HSE06 ΔSCF gives a Hf atom (bonded to 6 O at 1.92 to 2.22 Å; 4.0 Å from the defect's centre; 1.7 Å into the monoclinic HfO2 from the interface) at interstitial H (charge +1; 0.5 Å into the amorphous SiO2 from the interface) in a stack of HfO₂ (monoclinic, (001) orientation) on SiO₂ (amorphous) (remark: atoms' shifts narrowly missed their lab check; one small model of the interface; the frozen core made Hf's shifts 21% too large in test molecules) a Hf 4f XPS chemical shift from the mean line inside the monoclinic HfO₂ layer of the defect-free stack of -0.02 eV.